First-principles data

r2SCAN meta-GGA run on B4 C4 Ca1 Th1 in P4/mnc, No. 128 finished: formation energy = -0.4 eV per atom
r2SCAN meta-GGA run on Al1 Hg2 Ni2 Rh3 Zn3 in I4mm, No. 107 finished: formation energy = -0.4 eV per atom
r²SCANh run on Ba7 Ge2 S6 in Imm2, No. 44 finished: formation energy = -2.0 eV per atom
r²SCAN+rVV10 run on Al1 Ga1 S3 in P-3m1, No. 164, NSP calculation finished: formation energy = -1.0 eV per atom
HSE06+D3 run on As2Se3 (arsenic selenide) in P21/c, No. 14 finished: formation energy = -0.1 eV per atom [measured: formation enthalpy -102.5 kJ/mol (monoclinic, 298.15 K)]
r2SCAN meta-GGA run on Al1 F1 S1 in P42/mmc, No. 131 finished: formation energy = -2.4 eV per atom
r2SCAN meta-GGA run on Co1 Ga5 Tm1 in P4/mmm, No. 123 finished: formation energy = -0.5 eV per atom
r2SCAN meta-GGA run on Ca2 Sc1 Si2 in P4/mbm, No. 127 finished: formation energy = -0.5 eV per atom